DFT results

ωB97M-V/C-PCM//B3LYP-D4 gives the aqueous cleavage of the Si-O bond of Si(OH)2-O in the ring Si(OH)2O(SiH2O) (a cluster model of strained SiO2) by HF with H3PO4 (3 further explicit waters, etchant at 1 mol/L, its parts already together, associative path) (remark: this method missed its lab check) a ΔG‡ at 25 °C (maximum rise in G from the reactants or any prior minimum) of 22.9 kJ/mol and a base-10 logarithm of the per-bond Eyring rate in s⁻¹ at 25 °C and a pre-associated etchant concentration of 1 mol L⁻¹ of 8.8.
PBEsol predicts that P diffusion along the (21-31) twin boundary in hcp Ru (remark: the same calculation in r2SCAN missed its lab check; may depend on the cell's width) has a migration energy of the P–vacancy pair on Ru sites along [-12-1-3] of 1.74 eV and a migration barrier of the pair of substitutional P and a vacancy on Ru sites (in the plane, perpendicular to [-12-1-3]) of 2.04 eV.
PBEsol at r2SCAN's lattice gives a phosphorus atom occupying a sulfur lattice site in zincblende ZnS (charge +3, C1 symmetry, local vibrational mode: the 2nd highest of 4 found about its light atoms, mainly a stretch of S-P) (remark: the defect has a further local mode, which wasn't calculated; the cell may be too small) a harmonic wavenumber for a supercell of 64 lattice sites with single-k-point sampling of 404 cm⁻¹.
r2SCAN+rVV10 gives the reaction Si-O + CH3OH → Si-OCH3 + H-O of one molecule with one Si-O bond in OSG (SiCOH) with a Si-CH2-Si to Si-O-Si ratio of 1:3 (Si32C16O48H32 cell) (scission of one 1.64 Å bond chosen for its low-lying transition state, with 3 O and 1 C around the attacked silicon and 2 Si subtending 131° at the leaving oxygen) (remark: this method missed its lab check on reaction energies; the glass is a bond-switching model) a ΔE_r with respect to the isolated gas molecule and the empty glass host (exothermic if < 0) of 0.25 eV.
HSE06 ΔSCF on r2SCAN+rVV10 geometries predicts that a surface Hf atom (bonded to 7 O; 1.8 Å below the adsorbate-free surface's top heavy atom) beside intact adsorbed AlMeCl2 on hydroxylated m-HfO2(-111) with terminal and bridging OH coverages of 2.3 and 2.3 nm⁻² (at a coverage of 0.76/nm²) (remark: its lab check passed, but had no case like this; its calibration, in a metal, may not carry over; a bond of the surface opens; less sure for a transition metal in a compound) has a binding energy E_b of the hafnium 4f7/2 level with respect to the vacuum level of the surface without adsorbates (calibrated to one measured line) of 21.47 eV.
PBEsol ΔSCF on r2SCAN+rVV10 geometries predicts that an O atom (bonded to H and C, and to Zr of the surface; donating an H bond to O) of intact adsorbed BuOH on hydroxylated monoclinic ZrO2(-111), with 4.5 bridging OH per nm² (coverage 0.75 per nm²) (remark: its lab check passed, but had no case like this; a bond of the surface opens) has a binding energy E_b of the oxygen 1s level with respect to the vacuum level of the surface without adsorbates (calibrated to one measured line) of 537.18 eV and a XPS chemical shift of O 1s from the substrate component of 2.35 eV.
ωB97M-V/SMD//B3LYP-D4 predicts that the second transition state in the aqueous cleavage of the Si-O bond of Si(NH2)(OH)2-OSiH3 (a cluster model of silicon oxynitride) by H2PO4⁻ (3 further explicit waters, etchant at 1 mol/L, associative path; at this point: Si-O breaks and H transfer) has a Wiberg bond order between the central Si and the leaving O of 0.24, an IAO partial charge of the central Si of 1.88 e and an IAO atomic charge on the departing O atom of -0.88 e.
rev-vdW-DF2 predicts that CH3CHOH on Ir(111) with 1.9 hfac nm⁻² preadsorbed (1.61 nm² cell, hfac: hexafluoroacetylacetonate) has a q_Bader(ads) of 0.07 e, a work-function difference between the surface with and without the adsorbate of -0.28 eV and a largest harmonic frequency of the adsorbed species of 3084 cm⁻¹.
r2SCAN with half a core hole predicts that an O atom (neighbours Ga at 1.93 Å (which has 4 O), Ga at 1.95 Å (5 O), Ga at 1.95 Å (3 O), Zn at 2.37 Å (6 O); 2.67 Å from the defect) at an O vacancy (charge 0; the missing O was bonded to 3 Ga; nearest metals Ga at 1.5 Å, Ga at 1.6 Å, Ga at 2.8 Å, Ga at 3.1 Å and Ga at 3.7 Å) in amorphous Ga-Zn oxide (Ga:Zn = 5:1) (remark: such values missed their lab check; a learned potential made the glass) has a chemical shift of the O K absorption edge onset vs. the same atom with the defect absent of 0.06 eV and an O K-edge XAS centroid shift vs. the same atom in the defect-free structure of -0.14 eV.
HSE06 (relaxed in HSE06) gives Cl_i in a-In-Ga-O (In:Ga = 1:5) (where the charge -1 state is a chloride ion with Cl bound to one In at 2.57 Å and another at 2.94 Å, Fermi energy at the conduction band edge, relative to half a Cl2 molecule) (remark: a learned potential made the glass; not checked against measurements; one site in one model; includes a lasting rearrangement of the glass) a formation energy in charge state -1 of -1.13 eV.
rev-vdW-DF2 gives the band of the antisymmetric La-O stretch of O bonded to Hf and three La (one mode per cell) at the reacting site after the step HfCl4 → HfCl3* + Cl* on bare hexagonal-structure La2O3(0001) slab (1.2 nm² supercell) (remark: not checked against measurements; other bonds also changed, which the equation doesn't show; the product may have lower forms; less sure, as it couples to atoms that were held) a per-cell infrared absorption intensity for light polarized normal to the surface of 4.8 km/mol.
HSE06-D3(BJ)//r2SCAN+rVV10 predicts that the reaction H2(g) → H* + H* (dissociative adsorption) at the two atoms of one dimer (bare As and bare As) on clean (001) surface of AlAs in the c(4×4)β structure (central dimer of the block, 1.28 nm² surface cell) (remark: r2SCAN+rVV10 missed its lab check on barriers; other bonds change too) has an energy barrier of the reverse step of 1.00 eV.
DD-PBE0 on HSE06 geometries predicts that the complex formed by a lanthanum atom occupying a hafnium lattice site and a tantalum atom occupying a hafnium lattice site in ordered Hf0.5Zr0.5O2 (space group Pc) (polar orthorhombic phase, Hf and Zr in alternate (001) planes, charge -1, spin 1/2, about C1 symmetry, nucleus: Hf with 7 O at 2.04 to 2.27 Å, 5.11 Å from the atom with the most spin) (remark: hardly checked against measurements for such a metal; the isotropic part lacks core polarization) has a ¹⁷⁷Hf Fermi contact hyperfine interaction of 1.25 MHz and a ¹⁷⁷Hf dipolar HFC A_dip (A∥ = A_iso + 2A_dip) of 0.03 MHz.
RPBE on rescaled r2SCAN geometries gives the Ru-N pair (Ru on Cu's site and interstitial N) in CuAl2 (space group I4/mcm) (θ phase structure, 96-site supercell, 3.22 Å apart, sharing 2 host neighbours, N beside 4 Al) (remark: not checked against measurements) an E_bind (> 0 attractive, < 0 repulsive) of -0.103 eV.
r2SCAN predicts that an O atom (neighbours Ga at 1.89 Å (which has 4 O), Ga at 1.90 Å (4 O), Ga at 1.96 Å (3 O); 2.48 Å from the defect) at an O vacancy holding one H (charge 0; as H on metal; the missing O was bonded to 1 In, 1 Ga and 1 Zn; nearest metals Ga at 1.8 Å, Zn at 2.2 Å, In at 2.5 Å, Zn at 3.2 Å and Ga at 3.2 Å) in amorphous In-Ga-Zn oxide (In:Ga:Zn = 1:2:1) (remark: a learned potential made the glass; this form is never the stable one in HSE06) has an atomic s spin population ρ_s in the PAW sphere of 0.012 electrons and a p-orbital spin population in the atom's PAW sphere of 0.057 electrons.
HSE06 predicts that the complex formed by a manganese atom occupying a gallium lattice site and a tin atom occupying a gallium lattice site in GaN (charge 0, spin 5/2, about C1 symmetry, nucleus: N with 2 Ga at 1.92 to 1.93 Å, 1 Sn at 2.00 Å and 1 Mn at 2.09 Å, 2.09 Å from the atom with the most spin) has an isotropic ¹⁴N hfcc of 1.80 MHz, a ¹⁴N anisotropic hyperfine constant b (A∥ = a + 2b) of 0.35 MHz, an e²Qq/h (¹⁴N) of -1.83 MHz, an EFG asymmetry parameter η of 0.75, a site spin magnetisation (Voronoi-cell integration) of 0.065 electrons and a s contribution to the site's PAW-sphere spin magnetisation of 0.003 electrons.